Q: What does r2SCAN+U give for CdCoF₆ in R3̄, no. 148?
A: The elastic shear modulus is 20.4 GPa, the elastic modulus is 50.8 GPa, the Poisson's ratio ν is 0.25, the ρ_calc is 4.74 g/cm^3, the bulk modulus B is 31.8 GPa and the universal anisotropy is 5.2.

Q: What does r2SCAN+rVV10 give for LaAuS₂ in Pc, no. 7?
A: The elastic shear modulus is 10.4 GPa, the elastic modulus is 28.5 GPa, the Poisson's ratio ν is 0.37, the ρ_calc is 5.98 g/cm^3, the bulk modulus B is 34.4 GPa and the universal anisotropy is 2.0.

Q: What does r2SCAN+U give for KFe₂(HSeO₃)(SeO₃)₃ in P2, no. 3?
A: The elastic shear modulus is 25.9 GPa, the elastic modulus is 65.0 GPa, the Poisson's ratio ν is 0.25, the ρ_calc is 3.90 g/cm^3, the bulk modulus B is 42.8 GPa and the universal anisotropy is 0.64.

Task: estimate the r2SCAN result for Mg₄Pd₂AgAu in R3̄m, no. 166.
Answer: elastic shear modulus 32.6 GPa, elastic modulus 87.5 GPa, Poisson's ratio ν 0.34, ρ_calc 7.65 g/cm^3, bulk modulus B 92.0 GPa and universal anisotropy 2.8